We ran DFT (r2SCAN) on Au₂La₃Sc in Ibam and found that its lanthanum 5d occupation number per atom is 2.3, its barycentre of the filled part of the La 5d band referenced to the Fermi energy is -1.41 eV, its lanthanum 4f occupation number per atom is 0.1, its barycentre of the filled part of the La 4f band referenced to the Fermi energy is -1.59 eV, its scandium 3d occupation number per atom is 1.8 and its barycentre of the filled part of the Sc 3d band referenced to the Fermi energy is -1.74 eV.

We ran DFT (r2SCAN) on CeSn3 in Pm-3m and found that its cerium 5d occupation number per atom is 2.4, its barycentre of the filled part of the Ce 5d band referenced to the Fermi energy is -3.01 eV, its cerium 4f occupation number per atom is 1.2, its barycentre of the filled part of the Ce 4f band referenced to the Fermi energy is -0.45 eV, its tin 5s occupation number per atom is 1.5 and its barycentre of the filled part of the Sn 5s band referenced to the Fermi energy is -7.11 eV.

When ORb₂S₃U in Immm is calculated with r2SCAN+rVV10, the rubidium 4p occupation number per atom is 6.0, the rubidium 4p band centre (filled states only, valence band top at zero) is -9.83 eV, the uranium 6d occupation number per atom is 2.5, the uranium 6d band centre (filled states only, valence band top at zero) is -4.15 eV, the uranium 5f occupation number per atom is 2.7 and the uranium 5f band centre (filled states only, valence band top at zero) is -1.71 eV.

We ran DFT (r2SCAN) on BaRh2GaGe in I4mm and found that its barium 5p occupation number per atom is 5.9, its barycentre of the filled part of the Ba 5p band referenced to the Fermi energy is -13.39 eV, its rhodium 4d occupation number per atom is 8.4, its barycentre of the filled part of the Rh 4d band referenced to the Fermi energy is -2.49 eV, its gallium 4s occupation number per atom is 1.4 and its barycentre of the filled part of the Ga 4s band referenced to the Fermi energy is -6.36 eV.

When Ca₂Ga₃Si in Cm is calculated with DFT (r2SCAN), the gallium 4s occupation number per atom is 1.2, the barycentre of the filled part of the Ga 4s band referenced to the Fermi energy is -6.52 eV, the gallium 4p occupation number per atom is 2.5, the barycentre of the filled part of the Ga 4p band referenced to the Fermi energy is -3.15 eV, the silicon 3p occupation number per atom is 3.2 and the barycentre of the filled part of the Si 3p band referenced to the Fermi energy is -3.22 eV.

When HfN₂TeTh in P2₁/m is calculated with DFT (r2SCAN), the nitrogen 2p occupation number per atom is 4.0, the nitrogen 2p band centre (filled states only, valence band top at zero) is -3.03 eV, the tellurium 5s occupation number per atom is 1.7, the tellurium 5s band centre (filled states only, valence band top at zero) is -10.45 eV, the tellurium 5p occupation number per atom is 4.6 and the tellurium 5p band centre (filled states only, valence band top at zero) is -1.95 eV.

We ran DFT (r2SCAN) on CsF₄TlZn in P2₁/m and found that its cesium 5p occupation number per atom is 5.9, its cesium 5p band centre (filled states only, valence band top at zero) is -5.90 eV, its thallium 6s occupation number per atom is 1.8, its thallium 6s band centre (filled states only, valence band top at zero) is -2.29 eV, its thallium 6p occupation number per atom is 0.5 and its thallium 6p band centre (filled states only, valence band top at zero) is -3.01 eV.

We ran r2SCAN+U on HNi₂O₆Te in P1 and found that its tellurium 5p occupation number per atom is 1.2, its tellurium 5p band centre (filled states only, valence band top at zero) is -5.83 eV, its oxygen 2p occupation number per atom is 5.0 and its oxygen 2p band centre (filled states only, valence band top at zero) is -3.22 eV.

When La3Ga3Al2 in Cmcm is calculated with DFT (r2SCAN), the lanthanum 5d occupation number per atom is 2.2, the barycentre of the filled part of the La 5d band referenced to the Fermi energy is -1.79 eV, the lanthanum 4f occupation number per atom is 0.1, the barycentre of the filled part of the La 4f band referenced to the Fermi energy is -1.32 eV, the gallium 4s occupation number per atom is 1.1 and the barycentre of the filled part of the Ga 4s band referenced to the Fermi energy is -6.21 eV.

When ThMgPd2Ge2 in P-3m1 is calculated with DFT (r2SCAN), the germanium 4s occupation number per atom is 1.4, the barycentre of the filled part of the Ge 4s band referenced to the Fermi energy is -8.88 eV, the germanium 4p occupation number per atom is 3.2 and the barycentre of the filled part of the Ge 4p band referenced to the Fermi energy is -2.92 eV.

When Pu3Ga4Al7 in C2/m is calculated with DFT (r2SCAN), the plutonium 6d occupation number per atom is 2.7, the barycentre of the filled part of the Pu 6d band referenced to the Fermi energy is -3.06 eV, the plutonium 5f occupation number per atom is 5.5, the barycentre of the filled part of the Pu 5f band referenced to the Fermi energy is -0.92 eV, the gallium 4s occupation number per atom is 0.9 and the barycentre of the filled part of the Ga 4s band referenced to the Fermi energy is -7.08 eV.

We ran DFT (r2SCAN) on BiLi₃Se₆Y₂ in C2/m and found that its yttrium 4d occupation number per atom is 1.8, its bismuth 6s occupation number per atom is 2.0, its bismuth 6s band centre (filled states only, valence band top at zero) is -9.76 eV, its bismuth 6p occupation number per atom is 2.2, its selenium 4p occupation number per atom is 4.9 and its selenium 4p band centre (filled states only, valence band top at zero) is -1.79 eV.

When CuBF₄ (copper(I) tetrafluoroborate) in P2₁/c is calculated with DFT (r2SCAN), the copper 3d occupation number per atom is 9.8, the copper 3d band centre (filled states only, valence band top at zero) is -0.84 eV, the boron 2p occupation number per atom is 0.8, the boron 2p band centre (filled states only, valence band top at zero) is -9.00 eV, the fluorine 2p occupation number per atom is 5.5 and the fluorine 2p band centre (filled states only, valence band top at zero) is -6.77 eV.

When VGa2Al8 in C2/m is calculated with DFT (r2SCAN), the aluminum 3p occupation number per atom is 2.1 and the barycentre of the filled part of the Al 3p band referenced to the Fermi energy is -4.37 eV.

When AsHf₉W₄ in P6₃/mmc is calculated with DFT (r2SCAN), the hafnium 5d occupation number per atom is 3.0, the barycentre of the filled part of the Hf 5d band referenced to the Fermi energy is -1.87 eV, the tungsten 5d occupation number per atom is 5.0, the barycentre of the filled part of the W 5d band referenced to the Fermi energy is -2.27 eV, the arsenic 4s occupation number per atom is 1.5 and the barycentre of the filled part of the As 4s band referenced to the Fermi energy is -12.40 eV.

When InSe₄Ta₂ in Imm2 is calculated with r2SCAN+rVV10, the indium 5s occupation number per atom is 1.7, the barycentre of the filled part of the In 5s band referenced to the Fermi energy is -3.73 eV, the indium 5p occupation number per atom is 1.1, the tantalum 5d occupation number per atom is 4.0, the barycentre of the filled part of the Ta 5d band referenced to the Fermi energy is -2.79 eV and the selenium 4p occupation number per atom is 4.4.

When C₅Fe₂U₃ in I4/mmm is calculated with DFT (r2SCAN), the uranium 6d occupation number per atom is 2.6, the barycentre of the filled part of the U 6d band referenced to the Fermi energy is -3.77 eV, the uranium 5f occupation number per atom is 2.7, the barycentre of the filled part of the U 5f band referenced to the Fermi energy is -1.07 eV, the iron 3d occupation number per atom is 6.6 and the barycentre of the filled part of the Fe 3d band referenced to the Fermi energy is -2.87 eV.

We ran DFT (r2SCAN) on F₄₇La₆Zr₈ in C2 and found that its fluorine 2p occupation number per atom is 5.5 and its barycentre of the filled part of the F 2p band referenced to the Fermi energy is -7.88 eV.

When Ge₄Hf₂V₃ in P2₁/c is calculated with DFT (r2SCAN), the germanium 4p occupation number per atom is 3.0 and the barycentre of the filled part of the Ge 4p band referenced to the Fermi energy is -3.96 eV.

We ran DFT (r2SCAN) on Y3Zr3TaN8 in R-3m and found that its yttrium 4d occupation number per atom is 1.5, its barycentre of the filled part of the Y 4d band referenced to the Fermi energy is -3.89 eV, its zirconium 4d occupation number per atom is 2.2, its barycentre of the filled part of the Zr 4d band referenced to the Fermi energy is -4.24 eV, its tantalum 5d occupation number per atom is 2.7 and its barycentre of the filled part of the Ta 5d band referenced to the Fermi energy is -5.01 eV.

When Bi₂FeSc₆ in P-62m is calculated with DFT (r2SCAN), the bismuth 6p occupation number per atom is 4.0 and the barycentre of the filled part of the Bi 6p band referenced to the Fermi energy is -3.11 eV.

We ran DFT (r2SCAN) on Nb₃Ta₂W₃ in Immm and found that its tantalum 5d occupation number per atom is 4.0, its barycentre of the filled part of the Ta 5d band referenced to the Fermi energy is -1.87 eV, its niobium 4d occupation number per atom is 4.3, its barycentre of the filled part of the Nb 4d band referenced to the Fermi energy is -2.04 eV, its tungsten 5d occupation number per atom is 5.0 and its barycentre of the filled part of the W 5d band referenced to the Fermi energy is -1.96 eV.

When Au₄LaZn₂ in I4/mmm is calculated with DFT (r2SCAN), the lanthanum 5d occupation number per atom is 2.5, the barycentre of the filled part of the La 5d band referenced to the Fermi energy is -3.28 eV, the lanthanum 4f occupation number per atom is 0.2, the barycentre of the filled part of the La 4f band referenced to the Fermi energy is -2.77 eV, the gold 5d occupation number per atom is 9.7 and the barycentre of the filled part of the Au 5d band referenced to the Fermi energy is -4.87 eV.

When Tl4V2O7 in P-3m1 is calculated with DFT (r2SCAN), the oxygen 2p occupation number per atom is 4.8 and the oxygen 2p band centre (filled states only, valence band top at zero) is -2.59 eV.